DFT results

According to SevenNet-0 (machine-learned potential), tetragonal Mg1 Nb2 O6 [P-421m] has an E − E(P42/mnm ordering) of 3.262 meV per atom.